## Sr5Bi3H (I4/mcm)
r2SCAN+rVV10 results
m_n* parallel to the (001) plane: 0.48 m_e
electron effective mass along c: 0.73 m_e

## C₄H₃BrO₄ (P1̄)
r2SCAN+rVV10 results
Bader partial charge averaged over C sites: 0.85 e
Bader partial charge averaged over H sites: 0.49 e
Bader partial charge averaged over O sites: -1.23 e
Bader partial charge averaged over Br sites: 0.05 e

## Ti₃Co (Pnma)
r²SCAN results
Drude plasma energy ħΩ_p: 2.01 eV
rms band velocity at the Fermi level: 1.54 ×10⁵ m/s
interconnect figure of merit ρλ: 20.1 ×10⁻¹⁶ Ω m²
lowest plasma frequency ω_p: 1.82 eV
maximum Drude plasma frequency: 2.22 eV
electrical resistivity times electron mean free path (ρ·λ) for transport along the best axis: 16.7 ×10⁻¹⁶ Ω m²

## ordered Sr₀.₅Ca₀.₅Ni₂Si (P6̄m2)
r²SCAN results
reflectivity (450 nm): 48 %
reflectivity (550 nm): 45 %
reflectivity (633 nm): 49 %
reflectivity (650 nm): 51 %

## CuPtSnS4 (Imma)
r²SCAN results
spectral extent of optical hyperbolicity: 0.00 eV
average interband ε₂ between 800 and 2500 nm: 7.2

## Cs₂V₂O₆·H₂O (Pbcm)
r²SCAN results
ΔE_hull: 1 meV atom⁻¹
atomization energy per atom: 4.92 eV per atom
calculated density: 3.41 g/cm^3

## CsNpVCl₆ (P312)
HSE results
calculated min. direct gap: 3.81 eV

## Zn₃Fe₈GaO₁₆ (Pm)
r2SCAN+U results
enthalpy of formation: -1.72 eV per atom

## YCu₂Ga₃ (P6/mmm)
r²SCAN results
density of electronic states at ε_F: 0.25 per eV per atom

## SmPtGa (Pnma)
r²SCAN results
spectral extent of optical hyperbolicity: 0.00 eV
average interband ε₂ between 800 and 2500 nm: 44

## Ba₂AlIr₃O₁₂ (R3̄m)
r²SCAN results
distance between the nearest aluminum and oxygen atoms: 1.84 Å
distance between the nearest iridium and oxygen atoms: 1.86 Å
distance between the nearest barium and oxygen atoms: 2.88 Å

## CaInGa4 (P6/mmm)
r²SCAN results
modulus of the indium nuclear quadrupole coupling e²Qq/h: 30.1 MHz
highest In NQR frequency: 5.01 MHz
electric field gradient V_zz at Ga: 2.83 ×10²¹ V/m²
gallium electric field gradient (EFG) asymmetry parameter: 0.03
modulus of the gallium nuclear quadrupole coupling e²Qq/h: 11.7 MHz
highest Ga NQR frequency: 5.86 MHz

## NaAlH₃BP₂O₁₀ (C2/c)
r2SCAN shifted to the HSE06 gap results
refractive index at 589 nm at 47° to the c axis: 1.57
RI at 589 nm (along b): 1.58
index of refraction at 20° to the a-axis for a wavelength of 589 nm: 1.62

## Y₆CTe₃S₂ (C2/m)
r²SCAN results
distance between the nearest yttrium and carbon atoms: 2.54 Å
distance between the nearest yttrium and sulfur atoms: 2.78 Å
distance between the nearest yttrium and tellurium atoms: 3.07 Å

## Nb4GeB2P (P-6m2)
r²SCAN results
mean Nb Bader volume: 13.2 Å3
mean Ge Bader volume: 20.1 Å3
mean B Bader volume: 12.5 Å3
mean P Bader volume: 18.3 Å3

## YMgSn (P6̄2m)
r²SCAN results
Y 4d electron count per atom (filled states): 2.3
barycentre of the filled part of the Y 4d band referenced to the Fermi energy: -2.06 eV
Sn 5s electron count per atom (filled states): 1.5
barycentre of the filled part of the Sn 5s band referenced to the Fermi energy: -8.10 eV
Sn 5p electron count per atom (filled states): 3.7
barycentre of the filled part of the Sn 5p band referenced to the Fermi energy: -2.71 eV

## Ti₄Mn₃Pt (Pmmm)
r²SCAN results
reflectivity (450 nm): 54 %
reflectivity (550 nm): 53 %
reflectivity (633 nm): 55 %
reflectivity (650 nm): 56 %

## TlNiAlF6 (P312)
r2SCAN+U results
effective valence band density of states (300 K): 5.2e+19 cm^-3
energy separation to the next valence band of the same spin: 0.81 eV
energy separation between the spin-up and spin-down valence-band maxima: 0.20 eV

## Ba2RhTiO6 (Fm-3m)
r²SCAN results
reflectivity (450 nm): 28 %
reflectivity (550 nm): 22 %
reflectivity (633 nm): 23 %
reflectivity (650 nm): 23 %

## Sr₂CoTaO₆ (Fm3̄m)
r2SCAN+U results
B/G ratio: 1.57
longitudinal sound velocity: 6.99 km s⁻¹
shear wave velocity: 4.10 km s⁻¹
average sound velocity: 4.54 km s⁻¹
θ_D: 595 K
minimum lattice thermal conductivity: 1.6 W/(m·K)

## Hf₂Pd₂Au (Cmcm)
r²SCAN results
imaginary part of the interband dielectric function at 0.5 eV: 63
imaginary part of the interband dielectric function at 0.75 eV: 49
imaginary part of the interband dielectric function at 1 eV: 23
imaginary part of the interband dielectric function at 1.25 eV: 15
imaginary part of the interband dielectric function at 1.5 eV: 14
imaginary part of the interband dielectric function at 2 eV: 10

## Ba₂Pd₃In₄Sn (P4̄m2)
r²SCAN results
Bader partial charge averaged over Ba sites: 1.27 e
Bader partial charge averaged over Pd sites: -0.91 e
Bader partial charge averaged over In sites: 0.13 e
Bader partial charge averaged over Sn sites: -0.34 e

## ordered VGa₀.₇₅Al₀.₂₅ (Pm)
r²SCAN results
mean V Bader volume: 12.7 Å3
mean Ga Bader volume: 17.3 Å3
mean Al Bader volume: 13.1 Å3

## Sc5RhIr4 (P4/mmm)
r²SCAN results
enthalpy of formation: -1.11 eV per atom

## BaSrCaBr₆ (P3̄1c)
r2SCAN+rVV10 shifted to the HSE06 gap results
static index of refraction (electronic only): 1.72
optical permittivity ε_opt: 2.97
refractive index at a wavelength of 589 nm: 1.76
optical birefringence (λ → ∞): 0.018
589 nm birefringence: 0.019
ν_d: 35

## Li2InNpO6 (R3)
r²SCAN results
hole effective mass m_h* in the (001) plane: 2.0 m_e
c-axis hole mass m_h,c: 1.5 m_e

## LaAu₂ZnGa₂ (P3̄m1)
r²SCAN results
L* (CIELAB colour): 77
redness (a*): 2
CIELAB b*: 2
C*: 3

## RbCr(C₂O₄)₂·2H₂O (C2/m)
HSE results
calculated min. direct gap: 5.13 eV

## NbIr₂Pt (P4/mmm)
r²SCAN results
volume per atom: 15.1 Å3/atom

## LaZr₂Cu (P4mm)
r²SCAN results
bulk elastic modulus: 70 GPa

## C6H4N2S2 (P21/c)
HSE results
calculated energy band gap: 3.39 eV

## EuOsSi (P4/nmm)
r²SCAN results
on-site magnetic moment m_Eu: 6.81 μ_B
on-site magnetic moment m_Os: -0.10 μ_B